Simulation summary

Y4GaS3 (I4/mmm); r2SCAN (remark: metallic, and in good metals electrons carry most of the heat); B/G: 1.51; longitudinal sound velocity: 5.72 km s⁻¹; transverse sound velocity: 3.39 km s⁻¹; average sound velocity: 3.75 km s⁻¹; Debye temperature θD: 397 K; κL,min: 0.88 W m⁻¹ K⁻¹
FrSb2 (C2/m); r2SCAN+rVV10; E_f: -0.4 eV/atom
Sr2CoRuO6 (C2/m); r2SCAN+U; magnetization M: 0.0 Bohr magnetons per atom
MgTi2O4 (Imma); r2SCAN+U; avg. Bader charge (Mg): 1.76 e; avg. Bader charge (Ti): 2.02 e; avg. Bader charge (O): -1.45 e